Calculated properties

ordered Ba0.5Sr0.5Zr0.5Ti0.5O3 [Pm, #6], 1 + 1 superlattice by r²SCAN => density 5.610 g/cm³, mean distance to the nearest neighbour 2.116 Å, lattice constant a 4.144 Å, lattice constant b 4.078 Å, lattice constant c 8.058 Å, β of the conventional cell 90.13 °
AgAu2NaO2 [Cmme, #67], 1 + 1 superlattice by PBEsol => density 8.637 g/cm³, mean distance to the nearest neighbour 2.040 Å, lattice constant a 6.635 Å, lattice constant b 7.504 Å, lattice constant c 8.600 Å, mean distance from Ag to its 2 nearest neighbours 2.107 Å
NbPbS2 [P6_3/mmc, #194] by PBEsol => density 7.104 g/cm³, mean distance to the nearest neighbour 2.568 Å, lattice constant a 3.336 Å, lattice constant c 17.67 Å, mean distance from Nb to its 6 nearest neighbours 2.463 Å
ordered Mo0.5W0.5O3 [Pmm2, #25], 3 + 3 superlattice by PBE => density 5.383 g/cm³, mean distance to the nearest neighbour 1.816 Å, lattice constant a 5.316 Å, lattice constant b 15.93 Å, lattice constant c 4.106 Å, mean distance from W to its 5 nearest neighbours 1.875 Å
ordered Na0.5Li0.5NbO3 [R3, #146], 2 + 2 superlattice by PBE => density 4.417 g/cm³, mean distance to the nearest neighbour 1.961 Å, lattice constant a 5.387 Å, lattice constant c 27.97 Å, mean distance from Li to its 6 nearest neighbours 2.248 Å, mean distance from Na to its 6 nearest neighbours 2.407 Å
N2WZr [P-6m2, #187], 2 + 2 superlattice by PBEsol => density 11.50 g/cm³, mean distance to the nearest neighbour 2.207 Å, lattice constant a 2.943 Å, lattice constant c 11.66 Å, mean distance from W to its 6 nearest neighbours 2.189 Å, mean distance from Zr to its 6 nearest neighbours 2.291 Å
LiO3Ti2 [P-3m1, #164] by PBE => density 4.384 g/cm³, mean distance to the nearest neighbour 2.104 Å, lattice constant a 3.009 Å, lattice constant c 7.277 Å, mean distance from Li to its 6 nearest neighbours 2.177 Å
ordered Al0.5Ga0.5P0.5As0.5 [P-4m2, #115], 4 + 4 superlattice by PBEsol => density 3.912 g/cm³, mean distance to the nearest neighbour 2.394 Å, lattice constant a 3.935 Å, lattice constant c 22.21 Å, mean distance from Al to its 4 nearest neighbours 2.412 Å, mean distance from Ga to its 4 nearest neighbours 2.405 Å
AlB2P2As [I-4m2] by PBEsol => density 3.421 g/cm³, mean distance to the nearest neighbour 2.083 Å, lattice constant a 3.439 Å, lattice constant c 15.22 Å, mean distance from Al to its 4 nearest neighbours 2.311 Å
Ca3La3Pb2 [R-3m, #166], 2 + 2 superlattice by PBEsol => density 6.358 g/cm³, mean distance to the nearest neighbour 3.449 Å, lattice constant a 7.027 Å, lattice constant c 34.86 Å, mean distance from Ca to its 12 nearest neighbours 3.532 Å, mean distance from La to its 12 nearest neighbours 3.527 Å
Ge2Si2TaZr [C2, #5], 1 + 1 superlattice by PBE => density 7.993 g/cm³, mean distance to the nearest neighbour 2.647 Å, lattice constant a 5.068 Å, lattice constant b 8.695 Å, lattice constant c 5.130 Å, β of the conventional cell 119.5 °
CoPt [P4/nmm, #129], 4 + 4 superlattice by PBE => density 15.71 g/cm³, mean distance to the nearest neighbour 2.570 Å, lattice constant a 2.720 Å, lattice constant c 14.52 Å, mean distance from Co to its 12 nearest neighbours 2.577 Å, mean distance from Pt to its 12 nearest neighbours 2.771 Å; vs observed: CoPt (phase not stated): density = 15.74 g/cm³ (annealed, partially ordered)
NaLiSe2 [P3m1] by PBEsol => density 3.556 g/cm³, mean distance to the nearest neighbour 2.651 Å, lattice constant a 4.419 Å, lattice constant c 10.38 Å, mean distance from Se to its 7 nearest neighbours 2.806 Å
fcc lanthanum by PBEsol => density 6.761 g/cm³, mean distance to the nearest neighbour 3.640 Å, lattice constant a 5.148 Å, mean distance from La to its 12 nearest neighbours 3.640 Å; vs observed: density = 6.15 g/cm³ (fcc, 293 K), a = 5.296 Å (β fcc, phase stable above 330 C)
ordered Hf0.5Zr0.5CrCN [P3m1, #156], 1 + 1 superlattice by PBEsol (remark: not the ground state) => density 8.328 g/cm³, mean distance to the nearest neighbour 2.137 Å, lattice constant a 3.023 Å, lattice constant c 10.72 Å, mean distance from Zr to its 6 nearest neighbours 2.305 Å, mean distance from Hf to its 6 nearest neighbours 2.262 Å
ordered Na0.5Li0.5Ta0.5Nb0.5O3 [R3, #146], 1 + 1 superlattice by PBE => density 5.680 g/cm³, mean distance to the nearest neighbour 1.984 Å, lattice constant a 5.391 Å, lattice constant c 13.93 Å, mean distance from Li to its 6 nearest neighbours 2.239 Å, mean distance from Na to its 6 nearest neighbours 2.438 Å
CeCu2LaSn2 [P-3m1, #164], 1 + 1 superlattice by PBEsol => density 7.700 g/cm³, mean distance to the nearest neighbour 2.820 Å, lattice constant a 4.523 Å, lattice constant c 7.832 Å, mean distance from La to its 12 nearest neighbours 3.359 Å, mean distance from Ce to its 12 nearest neighbours 3.174 Å
ordered CuIn0.5Ga0.5O2 [P-3m1, #164], 1 + 1 superlattice by PBE => density 6.064 g/cm³, mean distance to the nearest neighbour 1.927 Å, lattice constant a 3.190 Å, lattice constant c 11.68 Å, mean distance from In to its 6 nearest neighbours 2.172 Å, mean distance from Ga to its 6 nearest neighbours 2.078 Å
ordered GaSb0.5As0.5 [P-4m2, #115], 2 + 2 superlattice by PBEsol => density 5.461 g/cm³, mean distance to the nearest neighbour 2.536 Å, lattice constant a 4.173 Å, lattice constant c 11.74 Å, mean distance from Sb to its 4 nearest neighbours 2.613 Å, mean distance from As to its 4 nearest neighbours 2.492 Å
ordered MnSTe0.5Se0.5 [Pm, #6], 1 + 1 superlattice by rev-vdW-DF2 => density 5.299 g/cm³, mean distance to the nearest neighbour 2.393 Å, lattice constant a 5.962 Å, lattice constant b 3.353 Å, lattice constant c 5.970 Å, β of the conventional cell 92.34 °
MoSe4Ti [P-6m2, #187] by rev-vdW-DF2 => density 6.023 g/cm³, mean distance to the nearest neighbour 2.553 Å, lattice constant a 3.383 Å, lattice constant c 12.79 Å, mean distance from Se to its 3 nearest neighbours 2.553 Å
ordered YTa0.5Nb0.5O4 [P2, #3], 1 + 1 superlattice by PBEsol => density 6.652 g/cm³, mean distance to the nearest neighbour 1.973 Å, lattice constant a 5.099 Å, lattice constant b 5.406 Å, lattice constant c 5.283 Å, β of the conventional cell 96.48 °
SSeW [P-6m2, #187] by PBE+D3(BJ) => density 8.780 g/cm³, mean distance to the nearest neighbour 2.473 Å, lattice constant a 3.214 Å, lattice constant c 12.47 Å, mean distance from W to its 6 nearest neighbours 2.473 Å
Pb2CSn [P63mc] by PBE => density 8.542 g/cm³, mean distance to the nearest neighbour 2.503 Å, lattice constant a 3.654 Å, lattice constant c 18.33 Å, mean distance from Sn to its 4 nearest neighbours 3.444 Å